First-principles data

crystal  space group  method  mean distance from I to its 4 nearest neighbours [Å]
In₂Sn₂O₆IBr  Fmmm, #69  DFT-PBEsol  2.738